Simulation summary

When Si–Si bond oxidation by H2O2 in water (SiH2(OH)-Si(GeH3)3 cluster model of SiGe) (stepwise oxidation mechanism, 3 additional explicit waters, etchant concentration 1 mol/L) is calculated with LC-ωPBE-D3(BJ)/SMD//B3LYP-D4 (remark: this method missed its lab check), the Gibbs energy barrier at 25 °C (largest rise from the reactants or any minimum reached first) is 121.2 kJ/mol and the log10 of the Eyring rate per bond in s⁻¹ (25 °C, 1 mol/L of etchant) is -8.4. We ran HSE06 on a N(Sb) center in B3 aluminum antimonide (atoms exchanged with reservoirs of the pure elements) (remark: not checked against measurements) and found that its formation energy with Fermi level in mid gap is 0.85 eV, its most stable charge with Fermi level in mid gap is 0.00 e, its formation energy with Fermi level at valence band top (charge 0) is 0.85 eV, its formation energy with Fermi level at valence band top (charge -1) is 2.17 eV and its formation energy with Fermi level at valence band top (charge -2) is 3.79 eV. We ran transition-state theory on optB88-vdW//r²SCAN+rVV10 on RuO4 adsorbed on a full inhibitor layer of 3-hexyne (bound by hexyne → C6H9* + ½ H2; 3.2 per nm²), less one molecule per cell, on clean Ru(0001) surface (in-plane cell area 1.57 nm²) (remark: not checked against measurements; with estimated vibrations) and found that its Arrhenius activation energy of molecular desorption (250 °C) is 3.42 eV, its log10 of the rate constant of molecular desorption in s⁻¹ (150 °C) is -23.1, its log10 of the rate constant of molecular desorption in s⁻¹ (250 °C) is -15.2 and its log10 of the rate constant of molecular desorption in s⁻¹ (350 °C) is -10.0. When a Zn atom (bonded to 4 O; 3.76 Å from the defect) at an O vacancy holding one H (charge -1; as H on metal; the missing O was bonded to 3 In and 1 Ga; nearest metals Ga at 2.0 Å, Ga at 2.2 Å, In at 2.3 Å, In at 2.3 Å and In at 2.9 Å) in amorphous InGaZnO4 is calculated with r2SCAN (remark: not checked against measurements; a learned potential made the glass; metals trap two of the electrons, and in HSE06 such forms are almost never as stable as charge +1; includes a lasting rearrangement of the glass; without the cell's charged background, about 0.2 eV higher per unit of positive charge; with the core hole its sign may differ), the initial-state Zn 1s binding-energy shift (relative to its element's mean in the defect-free film) is 0.34 eV and the initial-state Zn 1s binding-energy shift (relative to the same atom without the defect) is 0.13 eV. When a free-standing β-Ga2O3 (010) slab (C2/m phase) with 10 cation layers (top and bottom surfaces each with 3 HF added per 69 Å², Miller indices of the 12.2 × 3.0 × 5.8 Å cell) is calculated with LDA on r²SCAN+rVV10 geometries (remark: not checked against measurements; sensitive to the arrangement of H), the magnitude of the difference between its faces' vacuum levels is 0.00 eV. We ran ωB97M-V/C-PCM//B3LYP-D4 on the aqueous cleavage of the Hf-O bond of Hf(OH)3-OHf(OH)3 (a cluster model of HfO2) by HF with H3O⁺ (3 further explicit waters, etchant at 1 mol/L, its parts already together, a path on which the metal first binds the new group) (remark: this method missed its lab check; the change with temperature is unreliable; the metal has fewer neighbors than in many solids, so may react far more easily than its film; the metal may hold too few waters; ωB97M-V's barriers on metals are below measured ones; forms with a further bridge, which can be much lower, were left out) and found that its log10 of the Eyring rate per bond in s⁻¹ (80 °C, 1 mol/L of preassociated etchant) is 0.2. We ran HSE06 on a Br(O) center in baddeleyite-type hafnium oxide (O sublattice position coordinated by 3 Hf atoms, mean separation 2.08 Å, total spin magnetization 1 μB (charge state 0), 0 μB (charge state -1)) (remark: the host also self-traps holes; such energies were too low in their lab check) and found that its vertical emission energy if radiative (hole capture at charge -1) is 4.82 eV. We ran PBEsol on HSE06 geometries on an O vacancy with added 2 H (charge +4; 1.6 Å into the monoclinic HfO2 from the interface; nearest its centre are O at 2.1 Å, Hf at 2.1 Å and O at 2.2 Å) in a stack of m-HfO2(001) on a-SiO2 (remark: atoms' shifts narrowly missed their lab check; one small model of the interface; the passivant doesn't stay bonded at the defect) and found that its initial-state O 1s binding-energy shift caused by the defect (one atom 4.0 Å from the defect's centre) is 1.22 eV, its initial-state O 1s binding-energy shift caused by the defect (one atom 4.4 Å from the defect's centre) is 0.84 eV, its initial-state Hf 4f binding-energy shift caused by the defect (one atom 4.8 Å from the defect's centre) is 1.06 eV, its initial-state Si 2p binding-energy shift caused by the defect (one atom 4.9 Å from the defect's centre) is 1.00 eV and its initial-state O 1s binding-energy shift caused by the defect (mean over 2 atoms 5.1 Å from the defect's centre) is 0.76 eV. We ran transition-state theory on ωB97M(2)//PBE0-D3(BJ) on the gas-phase reaction NiBr2 + H2 → NiHBr + HBr (remark: not checked against measurements; the saddle lies below the separated products; the program warned about an electronic state; oxidative addition wasn't searched) and found that its log10 of the rate per molecule in s⁻¹ under 100 Pa of the co-reactant (200 °C) is -8.3, its log10 of the rate per molecule in s⁻¹ under 100 Pa of the co-reactant (300 °C) is -5.3 and its log10 of the rate per molecule in s⁻¹ under 100 Pa of the co-reactant (400 °C) is -3.5. When a Zn atom (bonded to 4 O; 3.85 Å from the defect) at an O vacancy holding one H (charge +1; as H on metal; the missing O was bonded to 1 In, 1 Ga and 1 Zn; nearest metals Ga at 1.8 Å, In at 2.0 Å, Zn at 2.8 Å, In at 3.4 Å and Zn at 3.7 Å) in amorphous indium gallium zinc oxide with an atomic ratio of In:Ga:Zn = 5:1:6 is calculated with HSE06 on r²SCAN geometries (remark: such values missed their lab check; a learned potential made the glass; the sign means little, as η is near 1), the quadrupole coupling C_Q of ⁶⁷Zn is 14.6 MHz. We ran LAK on r²SCAN geometries on an O atom (bonded to 2 In and 2 Ga at 1.84 to 2.41 Å) in amorphous ternary oxide containing indium and gallium in a mole ratio of 3 to 1 (pristine structure from quench run 4) (remark: such values missed their lab check; a learned potential made the glass) and found that its quadrupole coupling C_Q of ¹⁷O is -3.23 MHz. We ran r²SCAN+rVV10//rev-vdW-DF2 on the formation of AlF* and CH3CH(CH2)CH3* from Al(CH3CH(CH2)CH3)F* on the Al-terminated (110) facet of γ-phase TiAl (remark: the same calculation in rev-vdW-DF2 missed its lab check; the slab's lower magnetic state isn't used; the top lies below the separated reactants or products) and found that its activation barrier from the adsorbed reactant is 0.55 eV. We ran RPBE//rev-vdW-DF2 on SiHF3(ads) → SiHF2(ads) + F(ads) on the Ir(211) surface (remark: it probably has a faster way to split; DFT didn't follow the whole path) and found that its energy of the transition state relative to the gas-phase reactant is 1.15 eV. When the band of the Si-O stretch of O bonded to Hf and Si (mixed with the motion of the slab's own bonds; one mode per cell) at the reacting site after the step O-H* + Hf(MeCp)2Me(OMe) → O-Hf(MeCp)2(OMe)* + CH4 on low-cristobalite SiO2(101) (single-silanol coverage: 4.9 nm⁻²) (1.6 nm² per periodic cell) is calculated with rev-vdW-DF2 (remark: the product may have lower forms), the mean length of the stretching bonds is 1.610 Å. When polar orthorhombic (Pca21) ZrO2 with Ba on 3.12% of the cation sites and compensating vacancies on 1.56% of the O sites ((111) growth plane, +3% biaxial strain, disorder represented by a single quasi-random Zr31BaO63 supercell) is calculated with r²SCAN+rVV10, the volume per cation site is 35.37 Å³, the mean polar displacement of the anions from their fluorite sites is 0.242 Å and the mean in-plane stress (positive if tensile) is 7.6 GPa. When a Ga atom (neighbours O at 1.87, 1.97, 2.03 and 2.10 Å; H at 1.55 Å; nearest metal Ga at 2.78 Å; 1.55 Å from the defect) at interstitial H (charge -1; as H on metal; nearest metals Ga at 1.5 Å, Ga at 2.2 Å, Ga at 2.8 Å, Ga at 3.1 Å and Ga at 3.7 Å) in amorphous ternary oxide containing indium and gallium in a mole ratio of 1 to 2 is calculated with LAK ΔSCF on r²SCAN geometries (remark: not checked against measurements; a learned potential made the glass; usually not the lowest form at this charge; includes a lasting rearrangement of the glass; without the cell's charged background, about 0.2 eV higher per unit of positive charge), the core-level Ga 2p binding-energy shift (relative to its element's mean in the defect-free film) is -0.52 eV. We ran transition-state theory on optB88-vdW//r²SCAN+rVV10 (no better than guessing on published processes) on the initial uptake of bis(acetylacetonato)dicarbonylruthenium with no inhibitor on bare Ru(0001) against SiOCH (modelled by methylated amorphous SiO2 with 2.8 Si-CH3 and 1.4 OH per nm²) (partial pressure of the precursor: 10 Pa) (remark: r2SCAN+rVV10 missed its lab check on sticking probabilities; first steps on ideal surfaces, not a film's selectivity; one patch of a glass that a learned potential made; the limits are for a further step that takes 1 s or no time; the slab may have a lower form; this approach missed its lab check on selectivity; uptake on Ru(0001) may be too high) and found that its lower limit of log10 of the uptake rate on Ru(0001) over that on SiOCH (150 °C) is 6.4 and its upper limit of log10 of the uptake rate on Ru(0001) over that on SiOCH (150 °C) is 9.2. We ran RPBE//r²SCAN+rVV10 on the reaction Si3H8(g) + H* → SiH3* + Si2H6(g) (exchange with a surface group; the molecule's Si atom gives one of its own H atoms to the leaving group, and takes the surface's) at a surface Si atom on H-passivated Si(110) (in-plane supercell area 1.25 nm²) (remark: not checked against measurements) and found that its adsorption energy before reaction (negative if bound) is 0.22 eV, its reaction energy (from the separated reactants to the separated products) is 0.12 eV, its reaction energy (from the separated reactants to the adsorbed products, before desorption) is 0.25 eV and its desorption energy of the gaseous product is -0.13 eV. We ran r²SCAN+rVV10//rev-vdW-DF2 on cyclo[CCH2CH2CH(O)CHCH2CH2CH]* + O* → cyclo[CCH(O)CH2CH2CCHCH2CH2]* + OH* on Rh(111) (remark: not checked against measurements; the slab's lower magnetic state isn't used) and found that its reaction energy (each species adsorbed separately) is -0.17 eV. When the elementary step Mo(OH)Cl4* + H* → MoCl4* + H2O* on Mo(321) is calculated with r²SCAN+rVV10//rev-vdW-DF2 (remark: the same calculation in rev-vdW-DF2 missed its lab check; only an estimate, as no saddle converged; the top lies below the separated reactants or products), the activation barrier from the separately adsorbed reactants is 0.57 eV. We ran HISS on an O vacancy with added 2 H near the interface of amorphous Al2O3 on amorphous In3GaZn2O8 (0.4 Å into the amorphous In3GaZn2O8 from interface 1) (remark: one site in one model; one charge is only metastable; the passivant doesn't stay bonded at the defect; includes a wider rearrangement of the stack; the same calculation in HSE06 missed its lab check) and found that its transition level above valence band of amorphous In3GaZn2O8 (+4/+3) is 4.92 eV. When the aqueous equilibrium [Bi(C3H4N2)(H2O)7]³⁺ ⇌ [Bi(C3H4N2)(OH)(H2O)5]²⁺ + H2O + H⁺ (ligand, in any protonation state: imidazole) is calculated with LC-ωPBE-D3(BJ)/SMD//B3LYP-D4 with no outer waters and a literature proton hydration energy (remark: the same calculation in ωB97M-V/SMD missed its lab check; the method's mean absolute error on like measurements is 4.1 log units), the pKa at 25 °C is 0.3. When an O atom (neighbours Zn at 1.94 Å (which has 4 O), Zn at 1.95 Å (4 O), In at 2.10 Å (5 O), In at 2.38 Å (6 O); 2.38 Å from the defect) at interstitial H (charge 0; as H on metal; nearest metals Zn at 2.0 Å, In at 2.2 Å, Zn at 2.6 Å, In at 2.8 Å and In at 3.1 Å) in amorphous indium gallium zinc oxide with an atomic ratio of In:Ga:Zn = 4:1:1 is calculated with HSE06 on r²SCAN geometries (remark: a learned potential made the glass; the structure isn't a minimum in HSE06; this form is never the stable one in HSE06), the isotropic ¹⁷O hyperfine coupling is -15.4 MHz, the principal ¹⁷O hyperfine value (smallest in size) is 2.7 MHz, the principal ¹⁷O hyperfine value (middle in size) is 2.8 MHz and the principal ¹⁷O hyperfine value (largest in size) is -51.6 MHz. When an inhibitor layer of octylphosphonic acid (bound by OctPO3H2 → PC8H18O3* + ½ H2) on clean Cu(111) surface (in-plane cell area 1.48 nm²) is calculated with RPBE//r²SCAN+rVV10 (remark: r2SCAN+rVV10 missed its lab check on layers' densities and losses), the saturation coverage (until sites run out or further molecules gain over 1.4 eV less than the first) is 4.7 molecules per nm².